Computed values

formula, symmetry, functional, result, measured
RbGdCdSe3, "Cmcm, no. 63", r2SCAN+rVV10 shifted to the HSE06 gap, n(0) 2.34; high-frequency dielectric constant 5.46; refractive index at a wavelength of 589 nm 2.49; Δn(λ → ∞) 0.120; optical birefringence at 589 nm 0.155; Abbe number 10, -
Sr2Eu(PO4)2, R-3m, r2SCAN shifted to the HSE06 gap, n(0) 1.71; high-frequency dielectric constant 2.93; refractive index at a wavelength of 589 nm 1.73; Δn(λ → ∞) 0.002; optical birefringence at 589 nm 0.000; Abbe number 54, -
SrCrF6, "R-3, no. 148", r2SCAN+U shifted to the HSE06 gap, n(0) 1.54; high-frequency dielectric constant 2.36; refractive index at a wavelength of 589 nm 1.56; Δn(λ → ∞) 0.005; optical birefringence at 589 nm 0.005; Abbe number 33, -
Tl2CdSiSe4, "I-42m, no. 121", r2SCAN+rVV10 shifted to the HSE06 gap, n(0) 2.85; high-frequency dielectric constant 8.11; refractive index at a wavelength of 589 nm 3.33; Δn(λ → ∞) 0.089; optical birefringence at 589 nm 0.070; direct-transition absorption onset at α = 1 × 10⁴ cm⁻¹ 2.07 eV, -
γ-Li2BeSiO4, -, r2SCAN shifted to the HSE06 gap, n(0) 1.60; high-frequency dielectric constant 2.55; refractive index at a wavelength of 589 nm 1.61; Δn(λ → ∞) 0.013; optical birefringence at 589 nm 0.014; Abbe number 84, "Li2BeSiO4 (Pc): refractive index = 1.628 (at 589 nm, middle principal value)"
CsRb3In2Br6, C2/m, r2SCAN+rVV10 shifted to the HSE06 gap, n(0) 1.82; high-frequency dielectric constant 3.31; refractive index at a wavelength of 589 nm 1.88; Δn(λ → ∞) 0.006; optical birefringence at 589 nm 0.006; Abbe number 18, -
YbSiF7, "P2_1, no. 4", r2SCAN shifted to the HSE06 gap, n(0) 1.40; high-frequency dielectric constant 1.95; refractive index at a wavelength of 589 nm 1.40; Δn(λ → ∞) 0.014; optical birefringence at 589 nm 0.015; Abbe number 160, -
BSeF, "C2/m, no. 12", r2SCAN+rVV10 shifted to the HSE06 gap, n(0) 2.06; high-frequency dielectric constant 4.23; refractive index at a wavelength of 589 nm 2.12; Δn(λ → ∞) 0.403; optical birefringence at 589 nm 0.470; Abbe number 23, -
AsSe, "P2_12_12_1, no. 19", r2SCAN+rVV10 shifted to the HSE06 gap, n(0) 3.11; high-frequency dielectric constant 9.65; refractive index at a wavelength of 589 nm 3.87; Δn(λ → ∞) 0.295; optical birefringence at 589 nm 0.918; direct-transition absorption onset at α = 1 × 10⁴ cm⁻¹ 1.76 eV, "AsSe (amorphous): refractive index = 2.7 (film, at 1240 nm, annealed at 150 C, transmission interference fringes)"
Na2SrNpO4, "P2/m, no. 10", r2SCAN shifted to the HSE06 gap, n(0) 1.82; high-frequency dielectric constant 3.32; refractive index at a wavelength of 589 nm 1.86; Δn(λ → ∞) 0.126; optical birefringence at 589 nm 0.149; Abbe number 28, -
KMnVBr6, "C2/c, no. 15", r2SCAN+U+rVV10 shifted to the HSE06 gap, n(0) 1.87; high-frequency dielectric constant 3.51; refractive index at a wavelength of 589 nm 1.96; Δn(λ → ∞) 0.042; optical birefringence at 589 nm 0.088; direct-transition absorption onset at α = 1 × 10⁴ cm⁻¹ 2.37 eV, -
CsAlTe3, "P2_1/c, no. 14", r2SCAN+rVV10 shifted to the HSE06 gap, n(0) 2.43; high-frequency dielectric constant 5.90; refractive index at a wavelength of 589 nm 2.72; Δn(λ → ∞) 0.322; optical birefringence at 589 nm 0.504; direct-transition absorption onset at α = 1 × 10⁴ cm⁻¹ 2.33 eV, -
K6ZnS4, P63mc, r2SCAN+rVV10 shifted to the HSE06 gap, n(0) 1.88; high-frequency dielectric constant 3.53; refractive index at a wavelength of 589 nm 1.96; Δn(λ → ∞) 0.007; optical birefringence at 589 nm 0.010; Abbe number 14, -
CsNa2VO4, "I-42m, no. 121", r2SCAN shifted to the HSE06 gap, n(0) 1.76; high-frequency dielectric constant 3.10; refractive index at a wavelength of 589 nm 1.79; Δn(λ → ∞) 0.007; optical birefringence at 589 nm 0.007; Abbe number 32, -
HfAs8O18, "C2/c, no. 15", r2SCAN shifted to the HSE06 gap, n(0) 1.87; high-frequency dielectric constant 3.48; refractive index at a wavelength of 589 nm 1.90; Δn(λ → ∞) 0.054; optical birefringence at 589 nm 0.059; Abbe number 38, -
KBa4U3O12, "Im-3m, no. 229", r2SCAN+U shifted to the HSE06 gap, n(0) 1.94; high-frequency dielectric constant 3.78; refractive index at a wavelength of 589 nm 1.98; Abbe number 38; direct-transition absorption onset at α = 1 × 10⁴ cm⁻¹ 4.65 eV; theoretical excess of the optical onset over the energy gap 0.82 eV, -
Sb2OSe2, "C2/m, no. 12", r2SCAN+rVV10 shifted to the HSE06 gap, n(0) 3.26; high-frequency dielectric constant 10.6; refractive index at a wavelength of 589 nm 3.88; Δn(λ → ∞) 0.351; optical birefringence at 589 nm 0.577; direct-transition absorption onset at α = 1 × 10⁴ cm⁻¹ 1.55 eV, -
RbZnNiCl6, "C2, no. 5", r2SCAN+U+rVV10 shifted to the HSE06 gap, n(0) 2.05; high-frequency dielectric constant 4.19; refractive index at a wavelength of 589 nm 1.87; Δn(λ → ∞) 0.528; optical birefringence at 589 nm 0.727; direct-transition absorption onset at α = 1 × 10⁴ cm⁻¹ 1.50 eV, -
C13H17NO2Se, "P-1, no. 2", r2SCAN+rVV10 shifted to the HSE06 gap, n(0) 1.76; high-frequency dielectric constant 3.11; refractive index at a wavelength of 589 nm 1.82; Δn(λ → ∞) 0.281; optical birefringence at 589 nm 0.349; Abbe number 15, -
NaLi3Zn4F12, "Im-3, no. 204", r2SCAN shifted to the HSE06 gap, n(0) 1.45; high-frequency dielectric constant 2.11; refractive index at a wavelength of 589 nm 1.46; Abbe number 93; direct-transition absorption onset at α = 1 × 10⁴ cm⁻¹ 8.25 eV; theoretical excess of the optical onset over the energy gap 1.66 eV, -
BSe, "Fmm2, no. 42", r2SCAN+rVV10 shifted to the HSE06 gap, n(0) 2.53; high-frequency dielectric constant 6.40; refractive index at a wavelength of 589 nm 2.63; Δn(λ → ∞) 0.412; optical birefringence at 589 nm 0.457; Abbe number 21, -
Sr5SeS4, "C2/m, no. 12", r2SCAN+rVV10 shifted to the HSE06 gap, n(0) 2.10; high-frequency dielectric constant 4.40; refractive index at a wavelength of 589 nm 2.18; Δn(λ → ∞) 0.001; optical birefringence at 589 nm 0.001; Abbe number 18, -
Li4RuIrO6, "C2, no. 5", r2SCAN shifted to the HSE06 gap, n(0) 3.33; high-frequency dielectric constant 11.1; Δn(λ → ∞) 1.367; optical birefringence at 589 nm 1.655; direct-transition absorption onset at α = 1 × 10⁴ cm⁻¹ 1.14 eV; theoretical excess of the optical onset over the energy gap 0.08 eV, -
CrSCl, Pmmn, r2SCAN+rVV10 shifted to the HSE06 gap, n(0) 2.61; high-frequency dielectric constant 6.81; refractive index at a wavelength of 589 nm 3.24; Δn(λ → ∞) 0.647; optical birefringence at 589 nm 1.820; direct-transition absorption onset at α = 1 × 10⁴ cm⁻¹ 1.88 eV, -
Zn3PAt3, Pm, r2SCAN+rVV10 shifted to the HSE06 gap, n(0) 2.53; high-frequency dielectric constant 6.40; refractive index at a wavelength of 589 nm 2.78; Δn(λ → ∞) 0.051; optical birefringence at 589 nm 0.064; direct-transition absorption onset at α = 1 × 10⁴ cm⁻¹ 2.24 eV, -
C6H6IKO4S, "P2_1/c, no. 14", r2SCAN+rVV10 shifted to the HSE06 gap, n(0) 1.76; high-frequency dielectric constant 3.09; refractive index at a wavelength of 589 nm 1.80; Δn(λ → ∞) 0.073; optical birefringence at 589 nm 0.083; Abbe number 25, -
BaHgSbH, "P3m1, no. 156", r2SCAN+rVV10 shifted to the HSE06 gap, n(0) 3.74; high-frequency dielectric constant 14.0; refractive index at a wavelength of 589 nm 3.63; Δn(λ → ∞) 1.013; optical birefringence at 589 nm 0.134; direct-transition absorption onset at α = 1 × 10⁴ cm⁻¹ 0.55 eV, -
YCd4O(BO3)3, "Cm, no. 8", r2SCAN shifted to the HSE06 gap, n(0) 1.84; high-frequency dielectric constant 3.37; refractive index at a wavelength of 589 nm 1.86; Δn(λ → ∞) 0.052; optical birefringence at 589 nm 0.058; Abbe number 43, -
AgPaVS4, "Imma, no. 74", r2SCAN shifted to the HSE06 gap, n(0) 2.84; high-frequency dielectric constant 8.07; refractive index at a wavelength of 589 nm 3.33; Δn(λ → ∞) 0.200; optical birefringence at 589 nm 0.406; direct-transition absorption onset at α = 1 × 10⁴ cm⁻¹ 1.67 eV, -
β-Ga2O3, C2/m, r2SCAN shifted to the HSE06 gap, n(0) 1.86; high-frequency dielectric constant 3.47; refractive index at a wavelength of 589 nm 1.89; Δn(λ → ∞) 0.024; optical birefringence at 589 nm 0.022; Abbe number 43, "refractive index = 1.93, electronic permittivity = 3.7 (square of refractive index)"
Sr(OH)I·4H2O, "P-1, no. 2", r2SCAN+rVV10 shifted to the HSE06 gap, n(0) 1.67; high-frequency dielectric constant 2.79; refractive index at a wavelength of 589 nm 1.70; Δn(λ → ∞) 0.020; optical birefringence at 589 nm 0.022; Abbe number 36, -
Pb5SeS4, "C2/m, no. 12", r2SCAN+rVV10 shifted to the HSE06 gap, n(0) 3.78; high-frequency dielectric constant 14.3; refractive index at a wavelength of 589 nm 4.67; Δn(λ → ∞) 0.004; optical birefringence at 589 nm 0.020; direct-transition absorption onset at α = 1 × 10⁴ cm⁻¹ 0.94 eV, -